Simulation summary

Calculations on Mg4GaAl3Cr4S16 (space group #10) with r2SCAN yield a net magnetic moment of 0.00 μB per atom.

With r2SCAN+rVV10, we obtain for Th3RuTe2 (space group Cmcm) a net magnetic moment of 0.04 μB per atom.

With r2SCAN, we obtain for Zr3V3C (space group #227) a net magnetic moment of 0.00 μB per atom.

Calculations on CuIn24Si11S36 (space group #1) with r2SCAN+rVV10 (remark: the magnetic order is undecided) yield a net magnetic moment of 0.01 μB per atom.

Calculations on NaAl(SO4)2 (space group C2/m) with r2SCAN yield a net magnetic moment of 0.00 μB per atom.

Calculations on Al2V2O7 (space group #15) with r2SCAN+U (remark: the magnetic order is undecided) yield a net magnetic moment of 0.18 μB per atom.

With r2SCAN+rVV10, we obtain for Ta4GeB (space group P4/mcc) a net magnetic moment of 0.00 μB per atom.

Calculations on ordered Mg0.75Cd0.25Te (space group #215) with HSEsol yield a net magnetic moment of 0.00 μB per atom.

Calculations on HfZrOs2 (space group Fm-3m) with r2SCAN+rVV10 yield a net magnetic moment of 0.00 μB per atom.

With optB86b-vdW, we obtain for zinc-blende ZnS a net magnetic moment of 0.00 μB per atom.

With r2SCAN, we obtain for Fe7Co24Pd (space group #221) a net magnetic moment of 1.98 μB per atom.

Calculations on HfTi2O (space group #65) with r2SCAN+rVV10 yield a net magnetic moment of 0.00 μB per atom.

Calculations on 1T-platinum(IV) sulfide with r2SCAN+D4 yield a net magnetic moment of 0.00 μB per atom.

Calculations on Lu2Te4O11 (space group #15) with r2SCAN yield a net magnetic moment of 0.00 μB per atom.

Calculations on K3BaNb4O12 (space group #229) with r2SCAN yield a net magnetic moment of 0.00 μB per atom.

Calculations on ZrSn24Ge7O40 (space group P1) with r2SCANh yield a net magnetic moment of 0.00 μB per atom.